With PET-MAD-S 1.6 (machine-learned potential), we obtain for the (311) L12 NbRu₃ surface (d_slab = 7.0 Å) a surface energy σ of 2.83 J m-2.
Calculations on W incorporated on the Mo sublattice in triclinic V₂MoSe₆ [#2] (substituted fraction x = 1/4) with rev-vdW-DF2 (remark: doubtful: it includes the strain energy of another functional's geometry) yield a ΔE_sub of 0.41 eV.
Calculations on tetragonal IrCoGe₄ [#123] with MACE-MPA-0 (machine-learned potential) yield a Hill shear modulus of 31.31 GPa, a Young's modulus E in the Hill approximation of 86.89 GPa, a single-crystal elastic constant C11 of 165.5 GPa, a single-crystal elastic constant C12 of 99.70 GPa, a single-crystal elastic constant C13 of 112.5 GPa and a single-crystal elastic constant C33 of 184.3 GPa.
With HSEsol, we obtain for the (001) orthorhombic Sr₂Bi₃ surface [#52] (d_slab = 9.9 Å) a calculated VBM–CBM gap of 0.00 eV.
Calculations on a neutral Sb-on-P antisite (site 4 of 5) in B6P5Sb [Cm] (48-atom cell) with DD-r2SCANH yield a calculated largest gap near EF of 1.210 eV and a calculated HOMO-LUMO gap of 1.210 eV.
With LDA, we obtain for the (110) tetragonal AgCu₇ surface [#123] (d_slab = 5.5 Å) (remark: doubtful) a density of states N(E) averaged over approximately EF ± 0.2 eV of 0.288 states/eV per atom.
With PBEsol, we obtain for La3Pt3P2 [Cmcm] a ΔHf of -1.24 eV atom⁻¹.
With optB88-vdW, we obtain for Tl incorporated on the Hg sublattice (site 2 of 2) in tetragonal ordered HgSn₀.₅Si₀.₅As₂ [#82] (substituted fraction x = 1/8) a calculated HOMO-LUMO gap of 0.000 eV.
Calculations on Zr incorporated on the Sc sublattice in cubic Sc₂RuNi [#225] (substituted fraction x = 1/16) with PBEsol yield a density of states N(E) averaged over approximately EF ± 0.4 eV of 0.469 states/eV per atom.
With r2SCAN, we obtain for orthorhombic CaV₂O₅ [#59] a largest local magnetic moment (spin contribution) of 0.695 μB.
Calculations on Ta3NbV [C2/m] with LDA (remark: doubtful: it includes the strain energy of another functional's geometry) yield a ΔHf of 0.06 eV atom⁻¹.
With PET-MAD-S 1.6 (machine-learned potential), we obtain for rhombohedral KMg₂Cd₂As₃ [#166] a ΔHf of -0.61 eV atom⁻¹.
Calculations on Pb incorporated on the Zr sublattice in AlB2-type ZrB₂ (substituted fraction x = 1/8) with LDA yield a density of states N(E) averaged over approximately EF ± 0.4 eV of 0.153 states/eV per atom.
With PET-OMat-S (machine-learned potential), we obtain for tetragonal HfNb₃Ag₄Ge₈ [#107] a ΔHf of -0.16 eV atom⁻¹.
Calculations on the (110) tetragonal Ta₂MnRu surface [#123] (d_slab = 4.3 Å) with MACE-MPA-0 (machine-learned potential) yield a surface energy σ of 2.14 J m-2.
With r2SCAN, we obtain for Mg3Ir2Cu [Cmmm] an atomic volume of 14.8 Å3/atom.